When the (10-1) monoclinic Ba₂Ag₂Te₃ surface in C2/m is calculated with r2SCAN, the ionization potential is 4.30 eV.
We ran r2SCAN+rVV10 on tetragonal ordered Mg₀.₅Zn₀.₅O in I-42d and found that its incompressibility is 139 GPa.
We ran r2SCAN+rVV10 on cubic K₂Sn₂O₃ in I2₁3 and found that its formation energy is -1.64 eV atom⁻¹.
We ran r2SCAN on Ti4CO in Imma and found that its surface energy of the most stable facet and termination is 1.75 J/m² and its work function Φ for the most stable facet and termination is 3.84 eV.